Calculated properties

With rev-vdW-DF2, we obtain for the reaction Al(N(CH3)2)(hfac)* → Al(hfac)* + N(CH3)2* on Al/Cu-terminated θ-CuAl2(101) (hfac: hexafluoroacetylacetonate) a dTS(Al-N), breaking bond of 3.21 Å, an absolute value of the transition-state imaginary frequency, frozen slab of 168 cm⁻¹, a net charge on the adsorbate at the saddle point (Bader partitioning) of -1.32 e and a zero-point energy correction to the forward activation energy of -0.05 eV.